DD-PBE0 on HSE06 geometries run on hafnium dioxide (Pca2_1), La_Hf defect, charge +1, spin 1, about C1 symmetry, nucleus: Hf with 7 O at 2.02 to 2.30 Å, 5.13 Å from the atom with the most spin, mean of 2 alike (remark: a lower, rearranged state exists; the defect's images may have set the spin's place; the electron may be partly the host's own; the isotropic part lacks core polarization) finished: Hf-177 isotropic HFCC = -12.0 MHz, dipolar ¹⁷⁷Hf hyperfine coupling constant T (A∥ = a_iso + 2T) = -0.48 MHz
HSE06 run on quartz (silicon(IV) oxide) (P3_221), S_O-V_Si associate, charge -1, spin 1/2, about C1 symmetry, nucleus: O with 2 Si at 1.60 to 1.83 Å, 2.77 Å from the atom with the most spin (remark: this charge is never the stable one) finished: ¹⁷O A-tensor eigenvalue of smallest magnitude = -2.43 MHz, ¹⁷O A-tensor eigenvalue of intermediate magnitude = -2.57 MHz, largest-magnitude principal value of the ¹⁷O hyperfine tensor = -8.67 MHz, A_iso^core(¹⁷O) = 1.24 MHz